| Compound | Symmetry | Case | Functional | Remark | Result |
|---|---|---|---|---|---|
| reaction AlH3(N(CH3)3)* → AlH2(N(CH3)3)* + H* on Al-terminated θ-CuAl2(001) precovered with 6.2 I per nm² | - | 1.46 nm² cell | harmonic transition-state theory on rev-vdW-DF2 | this method missed its lab check on clean surfaces' barriers; any barrier to entering the layer is left out; may be too fast, as any rise to the separated fragments isn't counted | log₁₀ of the reaction probability per gas-surface collision at 300 °C, without blocking by the layer -2.3 |
| InF3(01-12) | - | ligand transfer F* + AlH(CH3)2 → H* + AlF(CH3)2, which hands H to a top In atom (originally bonded to 6 F), 1.17 nm² cell | r²SCAN+rVV10 | - | zero-point energy correction to the pre-reaction adsorption energy 0.08 eV; zero-point contribution to the reaction energy with reactants and products both at infinite separation 0.01 eV |
| monoclinic ZrO<sub>2</sub> | - | Ba replacing Zr (Ba<sub>Zr</sub>), net spin 1 μB at charge -1 and 0 μB at charge -2 | DFT (r2SCAN) | one charge is never the lowest (negative U); such energies were too low in their lab check | vertical photoluminescence energy for electron capture at charge -1 1.93 eV; Franck-Condon photoionization energy for electron release from charge -2 4.11 eV |
| PtAl<sub>2</sub> | Fm-3m | one I atom captured by the Al monovacancy, I next to 4 Pt and 6 Al, including the vacancy's formation, I taken from HI with release of H2, removed Al referred to the pure element | RPBE on rescaled r²SCAN geometries | not checked against measurements | dissolution energy neglecting zero-point vibrations 3.14 eV; ZPE-corrected solution energy (ZPE from r2SCAN) 3.16 eV |
| Mn on the Mo site at the coincidence interface between tetragonal MoSi<sub>2</sub>(110) and N-terminated TiN(111) | - | substituting on the most open Mo site, one solute atom per 0.71 nm², matched at 4:9 surface cells, rotated by 0.1°, TiN strained by 0.9% and 0.6% | DFT (r2SCAN) | not checked against measurements; an idealized interface, with no sites tried inside the TiN | ΔE<sub>seg</sub> from a substitutional site in bulk MoSi<sub>2</sub> (negative = attractive) -0.30 eV |
| NH<sub>2</sub>/NH<sub>3</sub>-terminated GaN(0001) (3:1, one ligand on every top Ga) after NH<sub>2</sub>-to-Br exchange at 5.7 sites/nm² | - | reaction NH2(surface) + 1/2 Br2(g) → Br(surface) + 1/2 N2(g) + H2(g), 1.05 nm² cell | r²SCAN+rVV10 | not checked against measurements; a rebuilt layer, which a real surface needn't reach; the polar slab has an unscreened field | mean reaction energy between zero coverage and this coverage -0.49 eV |
| amorphous Ga-Zn oxide (Ga:Zn = 1:1) | - | hydroxyl's O at interstitial H (charge -1; with two electrons trapped on metals) | LAK ΔSCF on r²SCAN geometries | a learned potential made the glass; without the cell's charged background, about 0.2 eV higher per unit of positive charge; some sites may ionize in a larger cell; most sites include a lasting rearrangement of the glass | site-averaged O 1s CLS (33 sites, site BE minus mean O BE in the defect-free film) 0.92 eV; minimum ΔE<sub>B</sub>(O 1s) over 33 sites, referenced to the mean for O in the defect-free film 0.09 eV; O 1s binding energy minus its mean over O atoms in the defect-free film, highest of 33 sites 1.75 eV; ΔE<sub>B</sub>(O 1s) averaged over the 12 sites with a first coordination shell of 1 Ga and 1 Zn, measured from the mean O value in the film without defects 1.00 eV; ΔE<sub>B</sub>(O 1s) averaged over the 8 sites with a first coordination shell of 1 Ga and 2 Zn, measured from the mean O value in the film without defects 1.09 eV; site-averaged O 1s CLS in 2-fold zinc coordination (6 sites, site BE minus mean O BE in the defect-free film) 0.69 eV |
| GaF<sub>3</sub>(01-12) carrying one additional GaF<sub>3</sub> formula unit | - | reaction Ga* + F* + Si(CH3)3(OCH3)(g) → Ga(OCH3)* + SiF(CH3)3(g) at the added Ga atom (originally bonded to 6 F), 2.01 nm² cell | ωB97M-V//r²SCAN+rVV10 | not checked against measurements; a state may be metastable | reaction energy of ligand uptake -0.97 eV |
| a-InGaZnO (In:Ga:Zn = 2:3:1) | - | O atom (bonded to 2 In and 1 Ga; 1.74 Å from the defect) at interstitial H (charge -1; as a hydroxyl; nearest metals In at 2.6 Å, Ga at 2.6 Å, In at 2.7 Å, Ga at 2.8 Å and In at 2.8 Å) | LAK on r²SCAN geometries | such values missed their lab check; a learned potential made the glass; metals trap two of the electrons, and in HSE06 such forms are almost never as stable as charge +1; includes a lasting rearrangement of the glass | nuclear quadrupole coupling constant C_Q of ¹⁷O 3.32 MHz |
| otherwise Cl-terminated Si(001)-(2×1) | - | reaction GeH3SiH3(g) → GeH2SiH3* + H* (dissociative adsorption) at the two atoms of one dimer (bare Si and bare Si), 2.36 nm² cell | RPBE//r²SCAN+rVV10 | r2SCAN+rVV10 missed its lab check on barriers | E<sub>a</sub> (from the adsorbed state) 0.33 eV; E<sub>TS</sub> relative to the separated reactants 0.25 eV; reverse barrier 1.91 eV |
| reaction SiH<sub>3</sub>Cl* → SiH<sub>3</sub>* + Cl* on Si-terminated CoSi<sub>2</sub>(111) precovered with 9.9 Cl per nm² | - | 1.12 nm² cell | harmonic transition-state theory on r²SCAN+rVV10//rev-vdW-DF2 | the same calculation in rev-vdW-DF2 missed its lab check on clean surfaces' barriers; the layer has a lower arrangement that the search missed; the saddle has no imaginary mode on a rigid slab; the layer rearranges into a higher form than its reference, and a lower one may exist; may include a further rebuilding of the surface; DFT didn't follow the whole path | log₁₀ of the reaction probability per gas-surface collision at 300 °C, without blocking by the layer -32.4 |
| GaP | F-43m | interstitial Na at the antiphase boundary on (110), after sliding sideways from the ideal structure, charge +1, relative to its lowest site in the bulk | HSE06 on r²SCAN geometries (VASP) | not checked against measurements | segregation energy at a site with 5 gallium and 5 phosphorus neighbours, 1.0 Å from the fault centre -0.038 eV; segregation energy at a site with 4 gallium and 6 phosphorus neighbours, 2.9 Å from the fault centre -0.102 eV |
| gas-phase oxidative addition Rh(C<sub>2</sub>H<sub>4</sub>)<sub>2</sub>(acac) + CH<sub>4</sub> → RhH(C<sub>2</sub>H<sub>4</sub>)<sub>2</sub>(acac)(CH<sub>3</sub>) | - | acac: acetylacetonate | ωB97M-V//ωB97X-D3(BJ) | - | Eckart transmission coefficient for the highest-energy transition state at 100 °C 1.8; Eckart transmission coefficient for the highest-energy transition state at 200 °C 1.4; Eckart transmission coefficient for the highest-energy transition state at 300 °C 1.3; Eckart transmission coefficient for the highest-energy transition state at 400 °C 1.2 |
| reaction Si3H8* → SiH3SiH2* + SiH3* on Si-terminated IrSi(011) (axes b < a < c) precovered with 5.1 F per nm² | - | 1.57 nm² cell | harmonic transition-state theory on optB88-vdW//rev-vdW-DF2 | the same calculation in rev-vdW-DF2 missed its lab check on clean surfaces' barriers; the surface itself rearranges; any barrier to entering the layer is left out; only an estimate, as no saddle converged; further bonds break past the saddle | log₁₀ of the reaction probability per gas-surface collision at 300 °C, without blocking by the layer -1.7 |
| Nb<sub>7</sub>B<sub>4</sub>C<sub>4</sub> | Immm | r2SCAN structure, axes a < b < c | PBEsol + Boltzmann transport with a constant mean free path | the same calculation in r2SCAN missed its lab check; so anisotropic that a polycrystal's value can lie far from the mean | effective carrier density derived from the magnitude of the averaged Hall coefficient at 295 K 1.08 ×10²² cm⁻³; μ<sub>Hall</sub>/ℓ (T = 295 K, MFP ℓ in nm) 2.88 cm² V⁻¹ s⁻¹ |
| Sc(N(CH3)2)3 adsorbed on Al/Sc-terminated Al3Sc(111) precovered with 10.3 Sc per nm² | - | 2.03 nm² cell | rev-vdW-DF2 | - | shortest bond between an Sc atom of the adsorbate and an Sc atom of the surface 3.00 Å; shortest adsorbate-to-substrate N–Sc bond distance 2.19 Å; scandium–nitrogen bond length in the adsorbate 2.23 Å; carbon–nitrogen bond length in the adsorbate 1.47 Å |
| hafnon (HfSiO<sub>4</sub>) | - | Mn replacing Hf (Mn<sub>Hf</sub>), charge +2, spin 5/2, about Cs symmetry, nucleus: O with 1 Si at 1.72 Å and 1 Mn at 2.07 Å, 2.07 Å from the atom with the most spin | PBEsol on HSE06 geometries | - | isotropic ¹⁷O hyperfine constant A<sub>iso</sub> -21.1 MHz; anisotropic part b of the ¹⁷O hyperfine interaction (A∥ = a<sub>iso</sub> + 2b) 9.75 MHz; local spin population from Voronoi analysis 0.637 electrons |
| zinc-blende ZnS | - | Li–vacancy pair moving on the Zn sublattice, path: the lowest for long-range travel, charge -3 | DFT (PBEsol) | the pair may not be bound; not checked against measurements | ΔP<sub>min</sub>, lowest principal value of the transition-state elastic dipole tensor less the orientational average of the ground-state one (P > 0 for expansion) -3.8 eV; middle eigenvalue of ΔP = P<sub>saddle</sub> − ⟨P<sub>ground</sub> state⟩, with ⟨ ⟩ the average over orientations (positive for lattice expansion) -1.0 eV; max. principal value of the migration dipole tensor, transition state minus orientational average of the ground state (> 0 for expansion) 2.5 eV |
| HfZrO4 | Pc | N on O's site next to Sc on Hf's site, polar orthorhombic phase, Hf and Zr in alternate (001) planes, charge +2, on the O site with 2 Hf at 2.04 to 2.13 Å and 1 Zr at 2.17 Å, atom: N with 2 O at 1.47 Å, 1 Sc at 2.09 Å and 1 Hf at 2.26 Å, part of the defect | HSE06 ΔSCF on r²SCAN geometries | such values missed their lab check | N 1s core-level shift with respect to N_O in the -1 charge state 5.82 eV |
| a-InGaZnO (In:Ga:Zn = 10:1:1) | - | O atom (bonded to 3 In and 1 Zn; 3.10 Å from the defect) at an O vacancy (charge +2; the missing O was bonded to 2 In and 1 Ga; nearest metals Ga at 1.3 Å, In at 2.4 Å, In at 2.5 Å, Zn at 2.9 Å and In at 3.3 Å) | LAK on r²SCAN geometries | such values missed their lab check; a learned potential made the glass; includes a lasting rearrangement of the glass | nuclear quadrupole coupling constant C_Q of ¹⁷O -2.20 MHz |
| H-phase WTe<sub>2</sub> monolayer supported on a polar α-In<sub>2</sub>Se<sub>3</sub>-like Ga<sub>2</sub>S<sub>3</sub> monolayer | - | 1×1 on 1×1 cells, the polar layer strained to fit, the polar layer's dipole towards H-WTe2, which lies on its fourfold side | r²SCAN+rVV10 | not checked against measurements | valence band offset (H-WTe2's edge minus the polar layer's) 0.549 eV; valence band edge of H-WTe2 relative to the vacuum below the polar layer -6.507 eV; conduction band offset (H-WTe2's edge minus the polar layer's) -0.342 eV; conduction band edge of H-WTe2 relative to the vacuum below the polar layer -5.325 eV |
| a-InGaZnO (In:Ga:Zn = 5:1:6) | - | Zn atom (bonded to 5 O; 3.95 Å from the defect) at interstitial H (charge -1; as H on metal; nearest metals In at 1.9 Å, In at 2.1 Å, Zn at 2.7 Å, Zn at 2.9 Å and In at 3.1 Å) | DFT (r2SCAN) | such values missed their lab check; a learned potential made the glass; usually not the lowest form at this charge; the sign means little, as η is near 1 | ⁶⁷Zn C_Q 22.8 MHz; asymmetry η<sub>Q</sub> of the quadrupole coupling tensor 0.91 |
| OH-terminated amorphous InGaZnO<sub>4</sub> (6.9 OH nm⁻²) | - | band of the O-H stretch of weakly hydrogen-bonded OH bonded to Ga (one mode per cell) at the reacting site before the step O-H* + MoO2Cl2 → O-MoO2Cl* + HCl, 1.2 nm² cell | r²SCAN+rVV10 | such values missed their lab check in r2SCAN+rVV10; one small patch, and a learned potential made the glass | vibrational frequency in the harmonic approximation 3688 cm⁻¹; ν̃_harm with H replaced by ²H 2685 cm⁻¹ |
| AlSb | F-43m | I replacing Sb (I<sub>Sb</sub>) | DD-RSH-CAM | spin-orbit coupling matters here, and is left out | (2+/0) defect level above the top of the valence band 1.19 eV; (2+/0) defect level below the bottom of the conduction band 0.61 eV |
| glassy MgSiO<sub>3</sub> | - | reaction Si-O + H2 → Si-H + H-O of one molecule with one Si-O bond, at one 1.62 Å bond picked for a low product, with the attacked Si bonded to 4 O, and the leaving O to 1 Si and 2 Mg at angles of 91° and 170° to the bond | PBE0-D3(BJ) on r²SCAN+rVV10 geometries | not checked against measurements; a learned potential made the glass; other bonds change too; the search is unsure in glasses with a metal | reactant complex energy with respect to the isolated molecule and the empty glass 0.54 eV |
| rock-salt GaN co-doped with 4.17 at.% Mg and 4.17 at.% Ge (cation basis) | - | stress-free, one quasi-random Ga44Mg2Ge2N48 cell | DFT (PBEsol) | the same calculation in r2SCAN+rVV10 missed its lab check | energy difference from the wurtzite phase, E − E<sub>wurtzite</sub> 800.7 meV per formula unit |
| GaMe3 adsorbed on α-cristobalite SiO2(101) with 4.9 Si-H per nm² | - | coverage 0.61 per nm², intact | r²SCAN+rVV10 | - | net atoms-in-molecules (Bader) charge on the adsorbate -0.01 e; adsorbate-induced shift of the vacuum level 0.10 eV |
| h-BN | P63/mmc | Al on B's site next to C on B's site, at the measured lattice, charge 0, spin 1/2, about C1 symmetry, nucleus: Al with 4 N at 1.75 to 2.09 Å, part of the defect, 2.72 Å from the atom with the most spin | r²SCAN on HSE06 geometries | - | ²⁷Al C<sub>Q</sub> 17.1 MHz; local spin population from Voronoi analysis 0.023 electrons |
| Au adatom at a close-packed Ta(110) step | - | - | transition-state theory on RPBE with PBEsol's prefactor | the same calculation in r2SCAN+rVV10 missed its lab check on barriers | interlayer mass-transport rate per path, hopping mechanism, downward, at 25 °C 1.7e+07 s⁻¹; interlayer mass-transport rate per path, hopping mechanism, downward, at 100 °C 1.5e+08 s⁻¹; interlayer mass-transport rate per path, hopping mechanism, downward, at 250 °C 1.8e+09 s⁻¹; interlayer mass-transport rate per path, hopping mechanism, downward, at 400 °C 7e+09 s⁻¹ |
| Zn-for-Si substitution at the β-Si<sub>3</sub>N<sub>4</sub>(0001)/Si-terminated CoSi<sub>2</sub>(111) CSL interface | - | one solute atom per 0.49 nm², matched at 4:1 surface cells, rotated by 0°, Si3N4 strained by -1.2% and -1.2% | DFT (PBEsol) | not checked against measurements; an idealized interface, with no sites tried inside the Si3N4; depends on the coverage, as the cell is narrow | lowest segregation energy, referenced to a substitutional site in bulk CoSi<sub>2</sub> (negative values favour segregation) -0.27 eV |
| bare Si0.5Ge0.5(100), with buckled dimers (p(2×2)) | - | one impact of a neutral 50 eV Ar atom, incident along the normal, on a line that passes 0.80 Å from Ge at the top and 1.81 Å from Ge 1.5 Å below the top, slab at 0 K, depths below the host's highest atom, negative above it | r²SCAN molecular dynamics | one trajectory, not a mean | kinetic energy of the substrate at t = 24.1 fs 18.92 eV; kinetic energy of the substrate at t = 30.4 fs 22.60 eV; kinetic energy of the substrate at t = 42.5 fs 22.76 eV; kinetic energy of the substrate at t = 75.5 fs 32.66 eV; kinetic energy of the substrate at t = 198.7 fs 14.80 eV; kinetic energy of the substrate at t = 276.7 fs 13.78 eV |
| pre-reaction complex of the gas-phase protolysis WBr5 + CH3OH → W(CH3O)Br4 + HBr | - | doublet | ωB97X-D3(BJ) | - | W-Br bond length (bond that breaks during the reaction) 2.47 Å; Mayer bond order of the W–Br bond broken in the reaction 1.02; H-O bond length (bond that breaks during the reaction) 0.97 Å; Mayer bond order of the H–O bond broken in the reaction 0.92; W-O internuclear distance for the bond formed in going from reactants to products 2.26 Å; MBO(W–O) for the bond formed during the reaction 0.36 |